Calculated properties

Q: What does DFT-PBEsol give for SrGeTeS$_{6}$ (P$\bar{3}$1m) (remark: doubtful: it includes the strain energy of another functional's geometry)?
A: The configurational energy (P312 ordering taken as zero) is 62.56 meV/atom.